Simulation summary

compound & method & directionally averaged hole effective mass (harmonic mean) [m0] & expt. \\
\hline
4H-Si & rSCAN & 0.270 & Si (Fd-3m): hole mass 0.49 m_e (300 K) \\